MACE-MPA-0 (machine-learned potential) predicts that CuAu-ordered GaInP2 [P-4m2] has a wavenumber of the lowest-lying optical phonon at the Brillouin zone centre (negative if imaginary) of 80.46 cm^-1.
PBEsol+D3 predicts that Mg2ZnO3 [P-3m1] (+1% biaxial strain in the (11-20) plane, other dimensions held) has a theoretical smallest direct gap of 2.983 eV.
SevenNet-0 (machine-learned potential) predicts that SnBaCO [P3m1, No. 156] (3 GPa) has an average volume per atom of 19.6 Å³ per atom.
PBEsol gives TiSiC2 [R3m] an average volume per atom of 11.6 Å³ per atom.
r2SCAN+rVV10 predicts that NbZrPb2O6 [Pmm2, No. 25] has a theoretical electronic band gap of 0.00 eV.
SevenNet-l3i5 (machine-learned potential) predicts that MnFe2Pt4Pd5 [Pmmm] has a wavenumber of the lowest-lying optical phonon at the Brillouin zone centre (negative if imaginary) of 61.64 cm^-1.
PBEsol gives HFeSe2 [Pnnm, No. 58] ((001) in-plane biaxial strain of +1.6%) a magnetic moment per atom of 0.21 μ_B/atom.
PET-MAD-S 1.6 (machine-learned potential) predicts that Ga3AlN2P2 [P3m1] has a G_VRH of 65.07 GPa, a polycrystalline Young's modulus (Hill) of 164.8 GPa, a single-crystal elastic constant C11 of 198.3 GPa, a single-crystal elastic constant C12 of 69.94 GPa, a single-crystal elastic constant C13 of 66.59 GPa and a single-crystal elastic constant C33 of 263.8 GPa.
LDA gives CaTaCo5Ni5 [Cmm2] a formation enthalpy of 0.05 eV/atom.
PBEsol predicts that Mg3ZnO4 [P4/mmm] has a G_VRH of 110.4 GPa, a polycrystalline Young's modulus (Hill) of 271.6 GPa and a relative total energy (Pm-3m phase taken as zero) of 2.48 meV atom⁻¹.
PBEsol gives ordered K0.5Na0.5GaO2 [P1, No. 1] an average volume per atom of 11.4 Å³ per atom.
LDA predicts that MgZnO2 [P-3m1] (+2.4% uniaxial strain along [11-20], other dimensions held) has an electron effective mass m* of 0.28 m₀.
PBE predicts that WV8Ta3 [R3m, No. 160] ((0001) in-plane biaxial strain of +1.2%) has a N(E) within ~0.4 eV of E_F of 0.832 states/eV per atom, a total energy per atom referenced to zero strain of 2.999 meV atom⁻¹ and a ⟨σ_∥⟩ (tension positive) of 2.906 GPa.
PBEsol gives Ta2ZrC3 [P-3m1, No. 164] (under uniaxial strain of +0.8% in the [0001] direction) a wavenumber of the lowest-lying optical phonon at the Brillouin zone centre (negative if imaginary) of 101.8 cm^-1.
SevenNet-l3i5 (machine-learned potential) predicts that CaH12O6I2 [P321] has a formation enthalpy of -1.13 eV/atom.
rigid-ion Morse (force field) predicts that SnSc2CoO6 [P-6m2, No. 187] (remark: without LO-TO splitting) has a highest-frequency Γ mode without LO–TO splitting of 748 cm^-1.
PBE predicts that Cs2RuCl6 [Fm-3m] (+1.5% uniaxial strain along [001], other dimensions held) has a maximum site-projected spin moment of 1.346 μ_B.
PBE predicts that diniobium pentoxide (Nb2O5) [Pbam, No. 55] has a largest Nb–ligand distance in the first coordination shell of 2.112 Å.
PBE gives MoNbTaSi6 [P2221, No. 17] (ordered P2221 structure with 0% unlike-atom pairs) a formation enthalpy of -0.50 eV/atom.
PBEsol gives Ni3Co3FeMn [P-4m2, No. 115] ((001) in-plane biaxial strain of +3.6%) an average volume per atom of 10.9 Å³ per atom.
PET-OMAD-S (machine-learned potential) gives In3AlSb2As2 [C2] a wavenumber of the lowest-lying optical phonon at the Brillouin zone centre (negative if imaginary) of 45.02 cm^-1.
LDA gives gamma-Nb4N3 ((001) in-plane biaxial strain of +1%) a theoretical electronic band gap of 0.00 eV. Measurements on unstrained NbN0.75 (alloy) find a band gap of 0 eV (metallic, no gap).
PBE0 predicts that KLiH2S2 [P-4m2] (at 8 GPa) has a theoretical smallest direct gap of 4.553 eV.
SevenNet-l3i5 (machine-learned potential) predicts that Ru2BiKO6 [Imm2, No. 44] has a wavenumber of the lowest-lying optical phonon at the Brillouin zone centre (negative if imaginary) of 41.97 cm^-1.